## film of La2Pd2O5(110) (P42/m) on SiS2(100) (Ibam)
r2SCAN+rVV10 results
ideal work of separation (W_sep): 0.440 J m⁻²
shortest interatomic distance across the interface: 3.01 Å
interfacial dipole: -1.11 eV

## film of Ca3SiO(100) (Pnma) on AlGaAs2(100) (P-4m2) [zincblende (110)]
r2SCAN+rVV10 results
ideal work of separation (W_sep): 1.33 J m⁻²
shortest interatomic distance across the interface: 2.31 Å
interfacial dipole: -2.42 eV

## film of Pd(111) (Fm-3m) on Ti5Te4(110) (I4/m)
r2SCAN+rVV10 results
ideal work of separation (W_sep): 2.50 J m⁻²
shortest interatomic distance across the interface: 2.42 Å
contact potential difference Φ(Pd) − Φ(Ti5Te4): 1.49 eV

## C2/m As2Te3(201) on F-43m InP(110)
r2SCAN+rVV10 results
ideal work of separation (W_sep): 0.307 J m⁻²
shortest interatomic distance across the interface: 3.01 Å
interfacial dipole: -0.482 eV

## Ir(111) on Nb2O5(110) (B-type pentoxide structure)
r2SCAN+rVV10 results
remark: this method failed a lab check: a work of adhesion's change between two substrates
separation work: 1.28 J m⁻²
work of adhesion (capped at twice the metal surface energy): 1.28 J m⁻²
θc: 124 °

## film of BaMgF4(010) (Cmc21) on AgAlS2(101) (I-42d)
r2SCAN+rVV10 results
ideal work of separation (W_sep): 0.502 J m⁻²
shortest interatomic distance across the interface: 1.74 Å
interfacial dipole: -0.466 eV

## film of BaTiO3(100) (P4mm) on La2O3(0001) (P-3m1)
r2SCAN+rVV10 results
ideal work of separation (W_sep): 1.55 J m⁻²
shortest interatomic distance across the interface: 1.85 Å
interfacial dipole: 0.827 eV

## I4/mcm W5Si3(110) on I4/mcm W2B(211)
r2SCAN+rVV10 results
ideal work of separation (W_sep): 5.09 J m⁻²
shortest interatomic distance across the interface: 2.08 Å
contact potential difference Φ(W5Si3) − Φ(W2B): -0.190 eV

## film of Cs2Se3(010) (Cmc21) on Ge(100) (Fd-3m), lattice match 2
r2SCAN+rVV10 results
ideal work of separation (W_sep): 0.808 J m⁻²
shortest interatomic distance across the interface: 2.33 Å
interfacial dipole: -1.75 eV

## film of KCl(100) (Fm-3m) on SnS2(0001) (P-3m1)
r2SCAN+rVV10 results
ideal work of separation (W_sep): 0.211 J m⁻²
shortest interatomic distance across the interface: 3.49 Å
interfacial dipole: -0.0651 eV

## film of MgTe(11-20) (P63mc) on MgSe(100) (Fm-3m)
r2SCAN+rVV10 results
ideal work of separation (W_sep): 0.315 J m⁻²
shortest interatomic distance across the interface: 2.89 Å
interfacial dipole: 0.821 eV

## film of PdAs2(111) (Pa-3) on TiSi2(010) (Fddd)
r2SCAN+rVV10 results
ideal work of separation (W_sep): 2.65 J m⁻²
shortest interatomic distance across the interface: 2.42 Å
contact potential difference Φ(PdAs2) − Φ(TiSi2): 0.151 eV

## P-3m1 Ge2Sb2Te5(0001) on Fm-3m PbSe(100), fit 2
r2SCAN+rVV10 results
ideal work of separation (W_sep): 0.346 J m⁻²
shortest interatomic distance across the interface: 3.50 Å
interfacial dipole: -0.00198 eV

## film of RbHoS2(10-14) (R-3m) on Rb2Se(110) (Fm-3m)
r2SCAN+rVV10 results
ideal work of separation (W_sep): 0.361 J m⁻²
shortest interatomic distance across the interface: 2.90 Å
interfacial dipole: 0.287 eV

## film of SrTiO3(110) (Pm-3m) on Sc2Se3(001) (Fddd)
r2SCAN+rVV10 results
ideal work of separation (W_sep): 1.32 J m⁻²
shortest interatomic distance across the interface: 1.91 Å
interfacial dipole: -0.0198 eV

## Ba(110) on top of TaN-ended ε-Fe2N-type Ta2N(11−21)
r2SCAN+rVV10 results
separation work: 1.64 J m⁻²
work of adhesion (capped at twice the metal surface energy): 0.798 J m⁻²
θc: 0 °
equilibrium interfacial distance d0: 2.77 Å

## film of Ca4Sb2O(001) (I4/mmm) on WS2(0001) (P63/mmc)
r2SCAN+rVV10 results
ideal work of separation (W_sep): 0.421 J m⁻²
shortest interatomic distance across the interface: 3.13 Å
interfacial dipole: -0.256 eV

## film of NbIr3(100) (Pm-3m) on Cu(100) (Fm-3m)
r2SCAN+rVV10 results
ideal work of separation (W_sep): 4.09 J m⁻²
shortest interatomic distance across the interface: 2.44 Å
contact potential difference Φ(NbIr3) − Φ(Cu): 0.383 eV

## film of ZnCN2(110) (I-42d) on ZnSe(110) (F-43m)
r2SCAN+rVV10 results
ideal work of separation (W_sep): 0.383 J m⁻²
shortest interatomic distance across the interface: 2.06 Å
interfacial dipole: 0.150 eV

## film of YSi(001) (Cmcm) on NbO(100) (Pm-3m)
r2SCAN+rVV10 results
ideal work of separation (W_sep): 2.52 J m⁻²
shortest interatomic distance across the interface: 2.42 Å
contact potential difference Φ(YSi) − Φ(NbO): -0.287 eV

## film of LaOF(100) (P4/nmm) on In6S7(100) (P21/m), lattice match 2
r2SCAN+rVV10 results
ideal work of separation (W_sep): 0.623 J m⁻²
shortest interatomic distance across the interface: 2.19 Å
interfacial dipole: -1.75 eV

## P213 PtAl(111) on Fm-3m Cu(111), fit 2
r2SCAN+rVV10 results
ideal work of separation (W_sep): 3.29 J m⁻²
shortest interatomic distance across the interface: 2.38 Å
contact potential difference Φ(PtAl) − Φ(Cu): -0.186 eV

## Pm-3m HfIr3(100) on Fm-3m Cu(100)
r2SCAN+rVV10 results
ideal work of separation (W_sep): 4.04 J m⁻²
shortest interatomic distance across the interface: 2.42 Å
contact potential difference Φ(HfIr3) − Φ(Cu): 0.538 eV

## R-3c Ga2O3(0001) on R-3 ZnGeO3(0001)
r2SCAN+rVV10 results
ideal work of separation (W_sep): 2.09 J m⁻²
shortest interatomic distance across the interface: 2.14 Å
interfacial dipole: 0.608 eV